DFT results

[PBEsol on HSE06 geometries] hexagonal La2O3, hafnium–hafnium defect pair (Hf_La–Hf_La), charge +1, spin 1/2, about C1 symmetry, nucleus: La with 7 O at 2.38 to 2.73 Å, 3.99 Å from the atom with the most spin (remark: this charge is never the stable one; the isotropic part lacks core polarization): isotropic hyperfine constant a_iso of ¹³⁹La = 23.7 MHz, ¹³⁹La dipolar hyperfine term A_dip (A∥ = A_iso + 2A_dip) = -0.47 MHz